Computed values

Crystal	Symmetry	Theory	Remark	Hole effective mass (harmonic mean over directions) [mₑ]
Ca1 Ga2 Se2 Te2	Cccm, No. 66	DFT (r2SCAN)	doubtful: two programs disagree under PBEsol	0.544